DFT results

Compound & Symmetry & Theory & Static refractive index n(0) & ε∞ & Refractive index at 589 nm & Optical birefringence (λ → ∞) & Refractive-index anisotropy at 589 nm & Threshold energy for direct absorption of 1 per micrometer [eV] \\
\hline
CsRbCo2Br8 (cesium rubidium cobalt bromide) & P-1 & r2SCAN+U+rVV10 shifted to the HSE06 gap & 1.95 & 3.80 & 2.35 & 0.052 & 0.208 & 2.22 \\